We ran r²SCAN linear response on KFePdF₆ (Pmna) (transition: Néel) and found that its T_N^MFA (linear response) is 861 K, its Weiss constant θ from linear-response J_ij is -536 K, its spin-wave bandwidth (linear response) is 320 meV and its magnon velocity from linear response is 38.9 km/s.